formula & symmetry & method & result \\
\hline
Fr2RuF6 & P-3m1 & r2SCAN & principal component of the electric field gradient at the francium site 6.71 ×10²¹ V/m²; quadrupole asymmetry parameter for francium 0.54; principal component of the electric field gradient at the ruthenium site 25.1 ×10²¹ V/m²; quadrupole asymmetry parameter for ruthenium 0.09; modulus of the ruthenium nuclear quadrupole coupling e²Qq/h 280 MHz; highest nuclear quadrupole resonance frequency of ruthenium 83.8 MHz \\
CoY$_2$P & P2$_1$/m, No. 11 & r2SCAN & principal component of the electric field gradient at the cobalt site -3.59 ×10²¹ V/m²; quadrupole asymmetry parameter for cobalt 0.63; modulus of the cobalt nuclear quadrupole coupling e²Qq/h 36.4 MHz; highest nuclear quadrupole resonance frequency of cobalt 7.48 MHz; principal component of the electric field gradient at the phosphorus site 0.84 ×10²¹ V/m²; quadrupole asymmetry parameter for phosphorus 0.50 \\
InCuPd$_2$Sc$_4$ & R$\bar{3}$m, No. 166 & r2SCAN & principal component of the electric field gradient at the palladium site -0.46 ×10²¹ V/m²; quadrupole asymmetry parameter for palladium 0.00; modulus of the palladium nuclear quadrupole coupling e²Qq/h 7.28 MHz; highest nuclear quadrupole resonance frequency of palladium 2.18 MHz; principal component of the electric field gradient at the copper site 1.23 ×10²¹ V/m²; quadrupole asymmetry parameter for copper 0.00 \\
Ga$_2$Mn$_3$Lu$_3$Si & P$\bar{6}$2m, No. 189 & r2SCAN & principal component of the electric field gradient at the lutetium site 8.28 ×10²¹ V/m²; quadrupole asymmetry parameter for lutetium 0.83; modulus of the lutetium nuclear quadrupole coupling e²Qq/h 698 MHz; highest nuclear quadrupole resonance frequency of lutetium 139 MHz; principal component of the electric field gradient at the manganese site -2.96 ×10²¹ V/m²; quadrupole asymmetry parameter for manganese 0.85 \\
TaCo4Ir & F-43m & r2SCAN & principal component of the electric field gradient at the tantalum site 0.00 ×10²¹ V/m²; principal component of the electric field gradient at the cobalt site -4.36 ×10²¹ V/m²; quadrupole asymmetry parameter for cobalt 0.00; modulus of the cobalt nuclear quadrupole coupling e²Qq/h 44.3 MHz; highest nuclear quadrupole resonance frequency of cobalt 9.49 MHz; principal component of the electric field gradient at the iridium site 0.00 ×10²¹ V/m² \\
Ni$_3$CrSb$_4$ & P$\bar{3}$m1, No. 164 & r2SCAN & principal component of the electric field gradient at the chromium site -2.92 ×10²¹ V/m²; quadrupole asymmetry parameter for chromium 0.00; modulus of the chromium nuclear quadrupole coupling e²Qq/h 10.6 MHz; highest nuclear quadrupole resonance frequency of chromium 5.29 MHz \\
ZnEuBaS$_3$ & Cmcm, No. 63 & r2SCAN+rVV10 & principal component of the electric field gradient at the barium site -3.65 ×10²¹ V/m²; quadrupole asymmetry parameter for barium 0.46; modulus of the barium nuclear quadrupole coupling e²Qq/h 20.8 MHz; highest nuclear quadrupole resonance frequency of barium 10.8 MHz; principal component of the electric field gradient at the europium site -2.72 ×10²¹ V/m²; quadrupole asymmetry parameter for europium 0.45 \\
Sc$_3$S$_2$ & R$\bar{3}$c, No. 167 & r2SCAN & principal component of the electric field gradient at the scandium site -2.01 ×10²¹ V/m²; quadrupole asymmetry parameter for scandium 0.99; modulus of the scandium nuclear quadrupole coupling e²Qq/h 10.7 MHz; highest nuclear quadrupole resonance frequency of scandium 2.06 MHz; principal component of the electric field gradient at the sulfur site -1.16 ×10²¹ V/m²; quadrupole asymmetry parameter for sulfur 0.00 \\